First-principles data

| Compound | Space group | Case | Functional | Remark | Result |
|---|---|---|---|---|---|
| GaAlAsSb | P3m1 | - | HSE | - | calculated smallest direct gap 0.369 eV; directionally averaged hole effective mass (harmonic mean) 0.173 m_0 |
| Mg4IrCu | I422 | at 10 GPa | vdW-DF-cx | without LO-TO splitting | highest-frequency Γ mode without LO–TO splitting 364 cm^-1 |
| Ti2TaNb3 | Cmmm | - | HSE | - | bulk modulus B_0 152 GPa |
| RbTlI2 | R3m | - | DFT-LDA | - | CBM effective mass 0.32 m_0 |